Computed values

At the transition-state theory on rev-vdW-DF2//r²SCAN+rVV10 level, the reaction [C4H9S]* + MoO2Cl2 → Cl* + [C4H9S]MoO2Cl at a full inhibitor layer of butanethiol (bound by BuSH → C4H9S* + ½ H2; 5.6 per nm²) on clean (100) surface of TiN (1.78 nm² slab cell, gas phase at 10 Pa) (remark: not checked against measurements; from a constrained structure, not a true saddle; the reference layer relaxed to a lower form; the top may be a constrained point on the way into the layer; with estimated vibrations) shows an Arrhenius E_a of the reaction from the adsorbed state at 400 °C of 1.66 eV, a decadic logarithm of the rate coefficient in s⁻¹ for reaction out of the adsorbed state at 400 °C of -0.3 and a log10 of the fraction of impinging molecules that react at 400 °C of -15.4.

According to transition-state theory on ωB97M-V//r²SCAN+rVV10, the reaction O-H* + Y(MeCp)3 → O-Y(MeCp)2* + MeCpH (Y(MeCp)3 = tris(methylcyclopentadienyl)yttrium) at a full inhibitor layer of aniline (bound by aniline + OH* → C6H6N* + H2O; 4.2 per nm²) on non-crystalline HfO₂ with 6.7 surface OH groups per square nanometer (1.19 nm² slab cell, gas phase at 10 Pa) (remark: not checked against measurements; a surface atom is drawn up, over an unknown barrier; from a constrained structure, not a true saddle; one patch of a glass that a learned potential made; with estimated vibrations) has an Arrhenius E_a of the reaction from the adsorbed state at 250 °C of 3.52 eV, a decadic logarithm of the rate coefficient in s⁻¹ for reaction out of the adsorbed state at 250 °C of -22.8 and a log10 of the fraction of impinging molecules that react at 250 °C of -32.3.

At the rev-vdW-DF2//r²SCAN+rVV10 level, RuO4 adsorbed on α-cristobalite SiO₂(101) slab with 4.9 Si-H terminations per nm² of surface (surface cell area 1.63 nm²) (remark: not checked against measurements; a lower, reacted state exists) shows an E_ads of the molecule (negative = bound) of -0.24 eV.